DFT results

| Crystal | Space group | System | Theory | Remark | Result |
|---|---|---|---|---|---|
| Sn2Ge6Se6TeS | Imm2 | - | GGA-PBEsol | - | electron effective mass 0.27 electron masses |
| ZnSr$_2$Ge$_2$OS$_6$ | P$\bar{4}$2$_1$m | - | SevenNet-0 (machine-learned potential) | - | shear modulus (Hill average) 19.43 GPa; Young's modulus (Hill average) 50.26 GPa; elastic constant C11 70.30 GPa; elastic constant C12 29.96 GPa; elastic constant C13 24.64 GPa; elastic constant C33 66.75 GPa |
| Mn$_3$ZrHfGe$_4$ | Fmm2 | - | DFT-LDA | - | magnetic moment 0.52 μB per atom |
| YZnSn2 | - | (100) film, about 9 Å thick, with Ge for the outermost Sn | HISS | - | density of states within about 0.2 eV of the Fermi level 0.331 states/eV per atom |
| Sn$_5$Ge$_2$Si$_5$ | Pm | - | r2SCAN+SOC | - | density of states within about 0.4 eV of the Fermi level 0.088 states/eV per atom |
| Al$_2$Pd$_2$Ti$_3$ | R$\bar{3}$m | neutral palladium antisite on the titanium site (next to 6 Al, 4 Pd and 4 Ti), 28-site supercell, all Δμ = 0 relative to the elemental phases | r²SCAN | - | formation energy -1.03 eV |
| ZnAuPd$_3$ | C2/c | - | GGA-PBEsol | - | volume 14.8 Å³ per atom |
| FePd4Co3Pt | Cm | - | MACE-MPA-0 (machine-learned potential) | - | volume 13.9 Å³ per atom |
| Zn$_8$SeTe$_7$ | Pmm2 | - | r²SCAN | - | volume 27.8 Å³ per atom |
| Pb4Sn3S5Se2 | Cm | In substituting for Sn (site 1 of 3), 1 in 9 | DFT-LDA | - | substitution energy 0.10 eV |
| V$_3$Ta$_2$Hf$_2$C$_7$ | R3m | - | r2SCAN+SOC | doubtful: it includes the strain energy of another functional's geometry | formation energy -0.74 eV per atom |
| Cd$_3$Se$_2$Te | Cc | (010) face, 11.4 Å thin film | PET-OMat-S (machine-learned potential) | - | surface energy 0.21 J/m² |
| Pt$_5$Y$_4$Ca | P4/mmm | (101) face, 13.5 Å thin film | SOGGA | - | density of states within about 0.2 eV of the Fermi level 0.578 states/eV per atom |
| CaYZn4 | Immm | (100) surface, 4.4 Å film | r²SCAN | - | work function 3.50 eV |
| AlNb$_4$C$_3$ MAX phase | - | phosphorus-on-carbon substitution (site 1 of 2), x_P = 4.17% | r2SCAN+SOC | - | density of states within about 0.4 eV of the Fermi level 0.331 states/eV per atom |
| Al$_2$Ga$_5$P$_7$ | Cm | neutral gallium antisite on the phosphorus site (site 4 of 7), supercell of 42 atoms | HSE | doubtful: the moment doesn't fit the electron count, so bands are partly filled on this k-mesh | calculated widest gap near the Fermi level 0.892 eV; calculated gap between filled and empty levels 0.000 eV; net spin moment of the cell 1.5 μB; largest spin moment on one atom 0.220 μB |